The Ca_Ti defect in hexagonal titanium (space group #194) was studied in DFT-r2SCAN, where its local magnetic moment on Ca equals 0 Bohr magnetons, its defect relaxation volume equals 11.3 Å^3 and its closest Ca-Ti contact equals 2.99 Å.